DFT results

r²SCAN run on La₂Ga₃Al₅ (space group P-4m2, no. 115) finished: mean Bader charge (La) = 1.36 e, mean Bader charge (Ga) = -1.03 e, mean Bader charge (Al) = 0.07 e
r²SCAN run on Mn2FeGe5 (space group P-4n2) finished: states at the Fermi level = 0.031 per eV per atom
r²SCAN run on NpAm₆O₁₂ (space group R-3, no. 148) finished: sizes of spin moments (with spin-orbit coupling, Np) = 1.46 μB, sizes of spin moments (with spin-orbit coupling, Am) = 5.09 μB, net spin moment (with spin-orbit coupling) = 35.85 μB per formula unit
r2SCAN shifted to the HSE06 gap run on Na₂LiCeF₈ (space group P2/m, no. 10) finished: refractive index at 589 nm (along b) = 1.49, refractive index at 589 nm (at 27° from c) = 1.55, refractive index at 589 nm (at 15° from a) = 1.67
r²SCAN run on Ba₃InSi (space group C2/m, no. 12) finished: electrons outside the atoms per formula unit = 0.12
r²SCAN run on Rh5Sn3 (space group Pbam), 119Sn Mössbauer spectrum finished: mean isomer shift against CaSnO3 or SnO2 = 1.40 mm/s
r2SCAN+rVV10 run on Cs₃Pr₂YSe₆ (space group C2/m, no. 12) finished: distance to the next valence band = 0.00 eV
r²SCAN run on Ti₂CrPt₉ (space group P4/mmm, no. 123) finished: sizes of spin moments (with spin-orbit coupling, Cr) = 3.37 μB, net spin moment (with spin-orbit coupling) = 3.45 μB per formula unit
r2SCAN+U run on MnZr₂TaO₈ (space group C2/m, no. 12) finished: mean field temperature = 13 K, Curie Weiss temperature = 13 K
r²SCAN run on HfRhAuZn (space group I-4m2) finished: mean Bader charge (Hf) = 1.75 e, mean Bader charge (Rh) = -0.83 e, mean Bader charge (Au) = -1.07 e, mean Bader charge (Zn) = 0.15 e
r2SCAN+U run on rhodonite (MnSiO₃) (space group P-1, no. 2) finished: Curie Weiss temperature = -29 K; vs expt.: Curie-Weiss temperature -45 K (triclinic)
r2SCAN+rVV10 run on Ce3GaBr3 (space group Pm-3m) finished: states at the Fermi level = 0.54 per eV per atom
r2SCAN+U run on KNi(SeO₄)₂ (space group P-1, no. 2) finished: energy of formation = -1.0 eV/atom
r²SCAN run on Ag₃RuF₇ (space group Cm, no. 8) finished: elastic constant (C46) = 5.3 GPa
r2SCAN+rVV10 run on Sn(NH2)2F2 (space group C2/m), 119Sn Mössbauer spectrum finished: isomer shift against CaSnO3 or SnO2 (Sn) = 0.26 mm/s, quadrupole splitting (Sn) = -1.19 mm/s, field gradient Vzz (Sn) = 14.2 ×10²¹ V/m², field gradient's asymmetry (Sn) = 0.22
r²SCAN run on CuFeIrS4 (space group Imma) finished: resistivity times mean free path along worst axis = 323 ×10⁻¹⁶ Ω m²
r2SCAN+rVV10 run on PdC10N2H8Br2Cl2 (space group P-1) finished: elastic constant (C11) = 19.2 GPa, elastic constant (C12) = 14.1 GPa, elastic constant (C13) = 14.5 GPa, elastic constant (C22) = 20.5 GPa, elastic constant (C23) = 10.0 GPa, elastic constant (C33) = 25.2 GPa
HSE run on BiAsSe₃ (space group P2₁/m, no. 11) finished: calculated least direct gap = 1.10 eV, calculated band gap with spin-orbit coupling = 0.30 eV, calculated least direct gap with spin-orbit coupling = 0.77 eV
r²SCAN run on Sr₂CuSi₃ (space group Fmmm, no. 69) finished: mean interband ε2 from 800 to 2500 nm = 13
r²SCAN run on Pd₆CuSn (space group P4/mmm, no. 123) finished: energy of formation = -0.3 eV/atom
r2SCAN+rVV10 run on Bi₂Ge₃S₆ (space group R3m, no. 160) finished: interband ε2 (3 eV) = 20, interband ε2 (5 eV) = 7.8
r²SCAN run on Bi₃ScCr₂O₁₂ (space group C2/c, no. 15) finished: mean Bader basin volume (Bi) = 18.0 Å³, mean Bader basin volume (Sc) = 8.8 Å³, mean Bader basin volume (Cr) = 6.9 Å³, mean Bader basin volume (O) = 14.3 Å³
r²SCAN run on Ca₂Pd₄GaSb₃ (space group P-4m2, no. 115) finished: interband ε2 (3 eV) = 6.0, interband ε2 (5 eV) = 6.4
r²SCAN run on NiRh4Cu (space group P4/mmm) finished: energy of formation = 0.1 eV/atom
r²SCAN run on Ca₃Sc₂Ge₃O₁₂ (space group Ia-3d, no. 230) finished: mean Bader charge (Ca) = 1.63 e, mean Bader charge (Sc) = 2.14 e, mean Bader charge (Ge) = 2.44 e, mean Bader charge (O) = -1.37 e
r²SCAN run on Ag₆ZnF₁₂ (space group R-3, no. 148) finished: density = 5.79 g/cm³
r²SCAN run on Ir₂Zn₂B (space group Cmcm, no. 63) finished: electrons per atom (filled shells, Ir 5d) = 8.2, band centre from the Fermi level (filled shells, Ir 5d) = -3.39 eV, electrons per atom (filled shells, Zn 3d) = 10, band centre from the Fermi level (filled shells, Zn 3d) = -7.33 eV, electrons per atom (filled shells, B 2p) = 2.6, band centre from the Fermi level (filled shells, B 2p) = -5.39 eV
r2SCAN with spin–orbit coupling run on KHg(HF2)F4 (space group P-1) finished: valence spin splitting = 0.00 meV, valence spin splitting coefficient α = 0.00 eV Å, conduction spin splitting = 0.00 meV, conduction spin splitting coefficient α = 0.00 eV Å
r²SCAN run on Sr₂Au₄In₃ (space group Cmce, no. 64) finished: unscreened plasma energy of free electrons = 3.85 eV, least unscreened plasma energy over polarisations = 3.63 eV, lowest plasmon = 9.26 eV, plasmonic quality −ε1/ε2 at 633 nm = 1.1, sunlight absorbed by an opaque piece = 25 %, daylight through a 10 nm film = 28 %
r²SCAN run on Sc₄In₂CN (space group P-3m1, no. 164) finished: colour CIELAB (L*) = 75, colour CIELAB (a*) = 1, colour CIELAB (b*) = 8, colour CIELAB (C*) = 8
r²SCAN run on Y₃Ag₂Ga₄ (space group C2/m, no. 12) finished: volume = 21 Å³/atom
r²SCAN run on LiCm2IrO6 (space group P21/c) finished: states at the Fermi level = 0.16 per eV per atom